LaPt2Ni (P4/mmm) by BEEF-vdW => density of states within about 0.2 eV of the Fermi energy 0.862 states/eV per atom, average Fermi velocity 2.993 10⁵ m/s, G$_H$ 45.23 GPa, Young's modulus (Voigt–Reuss–Hill average) 120.2 GPa, elastic constant C$_{11}$ 160.5 GPa, elastic constant C$_{12}$ 83.67 GPa
C4H8N2O2Se (P-1), at 3 GPa by r²SCAN+D3(BJ) => direction-averaged hole mass m$_h$ (harmonic mean) 2.735 m_e
NbCoSe$_2$ (P$\bar{4}$m2), +2.4% biaxial strain in the (001) plane by rVV10 => strain perpendicular to the (001) plane -2.149 %
TiIrCoAl (F$\bar{4}$3m) by optPBE-vdW => bulk modulus K 197 GPa
TiPtAu$_7$ (Imm2) by SevenNet-0 (machine-learned potential) (remark: doubtful: it relaxed to a cell whose proportions differ from the given one's by over 8%) => G$_H$ 15.84 GPa, Young's modulus (Voigt–Reuss–Hill average) 45.83 GPa, Poisson's ratio from the Hill-averaged bulk and shear moduli 0.447, v$_L$ (polycrystal) 3.104 km/s, transverse sound velocity v$_t$ of the polycrystalline aggregate 0.962 km/s, Debye temperature from elastic constants 125.7 K
Mo2SSe3 (Pmm2) by HSE06+D3 => volume per atom 19.5 Å³/atom
LaYAl$_2$O$_6$ (Imm2), at 3 GPa by SevenNet-0 (machine-learned potential) => volume per atom 10.6 Å³/atom
Ni$_3$CuIn$_2$ (P3m1) by PBEsol => formation energy per atom 0.24 eV per atom
TiRu$_7$ (Fm$\bar{3}$m) by PET-OMat-S (machine-learned potential) (remark: without LO-TO splitting) => maximum zone-center phonon frequency (no LO-TO splitting) 218 cm^-1
C$_6$H$_5$NTe$_3$ (P2$_1$/m), at 1 GPa by rVV10 => volume per atom 14.2 Å³/atom
BeZnGe$_2$As$_4$ (I$\bar{4}$2m) by PBEsol => formation energy per atom -0.13 eV per atom
Bi$_2$Si$_3$O$_9$ (P6$_3$/m), at 8 GPa by PBEsol => volume per atom 12.4 Å³/atom
TaNiPt (C2/m), at 6 GPa by BLYP (remark: doubtful: the average over energy may be far from the value at the Fermi level itself, and can even change the other way) => density of states within about 0.4 eV of the Fermi energy 0.500 states/eV per atom
Ca8Co (Fm-3m), -0.75% uniaxial strain along [110] by GAM (remark: doubtful) => density of states within about 0.2 eV of the Fermi energy 0.924 states/eV per atom
NbW$_3$S$_4$Se$_4$ (Imm2), +2% uniaxial strain along [001] by r²SCAN+D3(BJ) => lattice parameter a 3.259 Å, unit cell dimension b 25.31 Å, unit-cell edge length c 5.779 Å, mass density 7.583 g/cc, mean nearest-neighbor separation 2.461 Å, smallest first-neighbour distance of niobium 2.454 Å
CaIn$_2$As$_2$ (P6$_3$/mmc) by r²SCAN => volume per atom 26.9 Å³/atom
MgCd$_2$HgSe$_4$ (P3m1) by PET-OMat-S (machine-learned potential) => G$_H$ 15.31 GPa, Young's modulus (Voigt–Reuss–Hill average) 41.21 GPa, elastic constant C$_{11}$ 66.36 GPa, elastic constant C$_{12}$ 37.30 GPa, elastic constant C$_{13}$ 30.42 GPa, elastic constant C$_{33}$ 71.56 GPa
Ga$_5$As$_2$Sb$_3$ (R3m) by r²SCAN => lattice parameter a 4.212 Å, unit-cell edge length c 51.59 Å, mass density 5.429 g/cc, mean nearest-neighbor separation 2.535 Å
NaBeBi (P4/nmm) by PBE0 => calculated bandgap 1.50 eV
SrMg$_2$AlGe (I4mm) by PBEsol (remark: doubtful: the average over energy may be far from the value at the Fermi level itself, and can even change the other way) => density of states within about 0.4 eV of the Fermi energy 0.345 states/eV per atom
Sr$_2$RhCdN (P4/mmm), -1% uniaxial strain along [001] by r²SCAN => mean transverse normal strain 0.323 %
C$_4$HN$_5$ (P2$_1$/c) by PET-OMAD-S+D3(BJ) (machine-learned potential) => formation energy per atom 0.31 eV per atom
beta-trilithium nitride (P6$_3$/mmc), +3% shear strain between [11-20] and [1-100] by HSE06 => mean nearest-neighbor separation 2.027 Å, smallest first-neighbour distance of nitrogen 2.004 Å, largest N–ligand distance in the first coordination shell 2.353 Å
Fe$_4$Cu$_3$Pt$_2$ (Imm2) by EAM (force field) (remark: doubtful: it relaxed to a cell whose proportions differ from the given one's by over 8%) => bulk modulus K 152 GPa
InPbBi (Pnma) by PBEsol (remark: doubtful) => density of states within about 0.4 eV of the Fermi energy 0.478 states/eV per atom
AgAu$_2$Al$_3$In (Amm2) by PET-OMAD-S (machine-learned potential) (remark: without LO-TO splitting) => maximum zone-center phonon frequency (no LO-TO splitting) 261 cm^-1
α-sodium cobalt oxide, -0.5% uniaxial strain along [1-100] by HSE03 => calculated bandgap 3.73 eV
NbNi$_2$Si (Fm$\bar{3}$m) by HSE06 => volume per atom 12.5 Å³/atom
Mn$_4$Fe$_2$PbSi (P$\bar{4}$m2) by PBEsol+DMFT => maximum dynamically screened moment of a d shell in the paramagnetic state 2.991 Bohr magnetons, highest instantaneous on-site magnetic moment of the d electrons 3.264 Bohr magnetons
B2 rhodium aluminide, +1.5% biaxial strain in the (001) plane, other dimensions held by mBEEF => density of states within about 0.2 eV of the Fermi energy 0.287 states/eV per atom, average Fermi velocity 5.280 10⁵ m/s, ΔE vs. the undeformed cell 8.135 meV/atom, mean biaxial stress (tension positive) 7.236 GPa
B3AlP3As (Pmm2) by PBEsol (remark: without LO-TO splitting) => maximum zone-center phonon frequency (no LO-TO splitting) 735 cm^-1
YAgCuSn (F$\bar{4}$3m) by MACE-MPA-0 (machine-learned potential) => v$_L$ (polycrystal) 3.555 km/s, transverse sound velocity v$_t$ of the polycrystalline aggregate 1.355 km/s, Debye temperature from elastic constants 167.8 K